Simulation summary

AM05 gives a neutral vacancy on the W sublattice (site 1 of 7) in W7TaN8 (No. 6) (32-atom cell, chemical potentials of the pure elements) (remark: doubtful: it includes the strain energy of another functional's geometry) an energy of formation of -1.79 eV. WC predicts that a neutral vacancy on the Sb sublattice in a sheet of BiSbSe3 (35-atom cell, chemical potentials of the pure elements) (remark: doubtful: it includes the strain energy of another functional's geometry) has an energy of formation of 2.59 eV. vdW-DF-cx predicts that neutral antisite Se on the Te sublattice (site 1 of 3) in ordered MoSe0.5Te1.5 (No. 156) (24-atom cell, chemical potentials of the pure elements) (remark: doubtful: it includes the strain energy of another functional's geometry) has an energy of formation of -0.57 eV. PBE+D3 predicts that a neutral O vacancy (site 6 of 6) in Ga3AlO6 (Cm) (30-atom cell, from the pure elements) (remark: doubtful: it includes the strain energy of another functional's geometry) has an energy of formation of 5.43 eV. PBE gives a neutral B vacancy in calcite-type GaBO3 (R-3c) (40-atom cell, from the pure elements) (remark: doubtful: it includes the strain energy of another functional's geometry) an energy of formation of 9.95 eV. MS2 gives a neutral interstitial Li atom in ordered Si0.5Ge0.5 (No. 186) (supercell of 32 atoms, under silicon-rich conditions) (remark: doubtful: it includes the strain energy of another functional's geometry) an energy of formation of 0.46 eV. r2SCAN predicts that a neutral vacancy on the O sublattice (site 3 of 4) in InScSi2O7 (No. 5) (33-atom cell, chemical potentials of the pure elements) has an energy of formation of 5.67 eV. LDA gives a neutral vacancy on the N sublattice (next to 2 Al and 4 Sc) in ordered Sc0.8Al0.2N (No. 12) (30-atom cell, chemical potentials of the pure elements) (remark: doubtful: it includes the strain energy of another functional's geometry) an energy of formation of 3.72 eV. r2SCAN gives a neutral Ta vacancy (next to 3 S and 3 Se) in Ta2Mo2SSe7 (P3m1) (36-atom cell, from the pure elements) (remark: doubtful: it includes the strain energy of another functional's geometry) an energy of formation of 4.11 eV. LDA gives a neutral vacancy on the In sublattice in FeMnIn2O6 (No. 187) (30-atom cell, chemical potentials of the pure elements) (remark: doubtful: it includes the strain energy of another functional's geometry) an energy of formation of 4.02 eV. PBEsol gives the neutral Si self-interstitial in Ni5Pt3Si8 (No. 6) (32-atom cell, chemical potentials of the pure elements) (remark: doubtful: it includes the strain energy of another functional's geometry) an energy of formation of 1.66 eV. PBE gives a neutral vacancy on the P sublattice (next to 3 Al and 1 Ga) in Al6GaBP8 (No. 111) (32-atom cell, chemical potentials of the pure elements) an energy of formation of 3.58 eV. MACE-MPA-0 (machine-learned potential) gives neutral antisite Cu on the Ca sublattice in Cu3Ca2Ba2HgO8 (No. 123) (32-atom cell, chemical potentials of the pure elements) an energy of formation of 6.42 eV. r2SCAN predicts that a neutral interstitial H atom in D022 titanium trialuminide (No. 139) (supercell of 36 atoms, under aluminum-rich conditions) has an energy of formation of 0.16 eV. SevenNet-l3i5+D3(BJ) (machine-learned potential) gives a neutral H interstitial in trigonal Se (P3221) (27-atom cell, from the pure elements) an energy of formation of 0.50 eV. MACE-MPA-0+D3(BJ) (machine-learned potential) gives a neutral interstitial H atom in ordered Sn0.5Ge0.25Si0.25O2 (No. 65) (24-atom cell, chemical potentials of the pure elements) an energy of formation of 0.13 eV. vdW-DF2 predicts that a neutral H interstitial in Mg (Fm-3m) (36-atom cell, from the pure elements) (remark: doubtful: it includes the strain energy of another functional's geometry) has an energy of formation of -0.12 eV. PET-MAD-S 1.6 (machine-learned potential) predicts that a neutral In-on-Li antisite (next to 4 In and 4 Li) in Li2PdIn (F-43m) (32-atom cell, from the pure elements) has an energy of formation of 0.48 eV. MACE-MPA-0 (machine-learned potential) predicts that the neutral N self-interstitial in Ni3N (nickel nitride) (No. 182) (supercell of 24 atoms, under nickel-rich conditions) has an energy of formation of 1.37 eV. PBE gives a neutral Hf vacancy in HfZr (R-3m) (32-atom cell, Zr-rich) (remark: doubtful: it includes the strain energy of another functional's geometry) an energy of formation of 1.92 eV. SevenNet-l3i5 (machine-learned potential) predicts that a neutral O vacancy (site 2 of 2) in Ag3In2BiO6 (C2/m) (36-atom cell, from the pure elements) has an energy of formation of 2.94 eV. RPBE gives neutral antisite Ge on the Si sublattice (4-fold site) in Si2CGe (No. 160) (28-atom cell, chemical potentials of the pure elements) (remark: doubtful: it includes the strain energy of another functional's geometry) an energy of formation of 0.83 eV. PBE+D3(BJ) predicts that a neutral S vacancy (site 2 of 5) in WMo3S5Se3 (Cm) (24-atom cell, from the pure elements) has an energy of formation of 3.48 eV. PET-OMat-S (machine-learned potential) predicts that a neutral vacancy on the Al sublattice (site 1 of 3) in Al3Ga3PSb5 (No. 156) (36-atom cell, chemical potentials of the pure elements) has an energy of formation of 2.15 eV. MACE-MPA-0 (machine-learned potential) predicts that a neutral interstitial H atom in LuRbO2 (No. 166) (28-atom cell, chemical potentials of the pure elements) has an energy of formation of 0.48 eV. PBEsol predicts that neutral antisite Al on the vanadium sublattice in vanadium aluminum carbide MAX phase (32-atom cell, chemical potentials of the pure elements) has an energy of formation of 1.58 eV. PBE gives a neutral vacancy on the Mo sublattice in MoTaV2C4 (No. 12) (32-atom cell, chemical potentials of the pure elements) (remark: doubtful: it includes the strain energy of another functional's geometry) an energy of formation of 2.50 eV. PET-OMAD-S (machine-learned potential) gives a neutral vacancy on the Pd sublattice in L12 AuPd3 (No. 221) (supercell of 32 atoms, under gold-rich conditions) an energy of formation of 1.29 eV. LDA gives a neutral vacancy on the Al sublattice (site 1 of 2) in Al2GaSb3 (No. 156) (24-atom cell, chemical potentials of the pure elements) (remark: doubtful: it includes the strain energy of another functional's geometry) an energy of formation of 2.76 eV. AM05 predicts that a neutral vacancy on the O sublattice in stishovite (silica) (No. 136) (supercell of 24 atoms, under silicon-rich conditions) (remark: doubtful: it includes the strain energy of another functional's geometry) has an energy of formation of 2.38 eV. PET-OMat-S (machine-learned potential) predicts that a neutral vacancy on the S sublattice in rock-salt lead sulfide (supercell of 32 atoms, under sulfur-rich conditions) has an energy of formation of 2.18 eV. MACE-MPA-0 (machine-learned potential) gives a neutral vacancy on the Co sublattice in Co2ZnS4 (No. 227) (28-atom cell, chemical potentials of the pure elements) an energy of formation of 2.85 eV.